Simulation summary

With r2SCAN meta-GGA, we obtain for anticotunnite Na$_2$S a strongest IR peak position of 184 cm-1, an intensity of the strongest IR band of 124 km/mol, a ΣI_IR of 635 km/mol and a maximum polar LO phonon wavenumber of 316 cm-1. Calculations on tetragonal CdIn$_2$GeAs$_4$ (I-42m, tetragonal) (temperature: 600 K) with r2SCAN+rVV10 yield a cubic force at classical thermal amplitudes (% of harmonic) of 26, a percentage share of four-phonon interactions in the scattering of heat-conducting phonons of 25 and a percentage of κ$_{lat}$ carried by phonon coherences of 3.